Simulation summary

| Formula | Space group | System | Functional | Remark | Result |
|---|---|---|---|---|---|
| BaPd₃S₄ | Pm3̄n | - | r²SCAN+rVV10 | - | heat of formation -0.85 eV per atom |
| Se₂Te | P3̄m1 | spin-unpolarized | r²SCAN+D4 | - | ρ_calc 5.71 g cm⁻³ |
| ordered InAs₀.₇₅P₀.₂₅ | Pmm2 | - | HSE06 | - | hole Fermi surface complexity factor (HSE06) 1.2; HSE06 hole effective mass along the lightest direction 0.31 m₀; mh* in the heaviest direction (HSE06) 0.59 m₀; HSE06 minimum direct VB1–VB2 splitting near the VBM 0.03 eV; assured valence-band Fermi surface complexity factor Nv*K* from HSE06 1.2; assured DOS mass md* for holes from HSE06 0.49 m₀ |
| InPd₂Pr | P6₃/mmc | - | r2SCAN | - | shear modulus of elasticity 35 GPa; modulus of elasticity in tension 93 GPa |
| AlTc₂Ti₃ | P3̄m1 | - | r2SCAN | - | average volume per atom 15.1 Å³ per atom |
| O₃Sn₂ | R3̄ | (0001) facet | r²SCAN+rVV10 | - | VBM depth below vacuum 5.62 eV |
| AlInTe₄Zn | I4̄ | - | r²SCAN+rVV10 | - | net spin moment 0.00 μB/atom |
| Cu₅Pd₄Sb | P1̄ | - | r2SCAN | - | surface energy of the most stable facet and termination 1.10 J/m^2; work function of the most stable termination of the lowest-energy surface 4.72 eV |
| LaRh₂Sb₂ | P4/nmm | - | r2SCAN | the magnetic order is undecided | maximum local magnetic moment 0.40 μB; μ_0M_s 0.00 T; absolute DOS spin polarization at EF 0.00 %; energy by which FM order is favored over the best competing order -1 meV per magnetic atom |
| O₂Sr | Immm | - | HSE06 | - | net spin moment 0.00 μB/atom |
| wolframite-type MoO₄Zn | - | - | r²SCAN+U | - | energy to create one oxygen vacancy on a crystal facet 3.84 eV |
| RhScSi | Pnma | (001) facet | r²SCAN+rVV10 | - | surface energy σ 2.23 J/m^2 |
| delta′-O₃SiSr | - | substitutional niobium on the silicon site (Nb_Si) | r²SCAN, against HSE06's band edges | - | donor ionisation energy (EC − ED) 2.47 eV; acceptor level above the VBM 5.03 eV; deepest defect level measured from the nearest band edge 2.47 eV |
| La₅O₇S₆V₃ | Pmmn | - | r2SCAN | the magnetic order is undecided | maximum local magnetic moment 1.10 μB; μ_0M_s 0.13 T; absolute DOS spin polarization at EF 100 %; energy by which FM order is favored over the best competing order 0.0 meV per magnetic atom |
| Al₃Hf₂ | Fdd2 | - | r2SCAN | - | incompressibility 122 GPa |
| Ca5Ta4O15 | P-3c1 | (0001) surface | r2SCAN | - | surface energy σ 0.84 J/m^2 |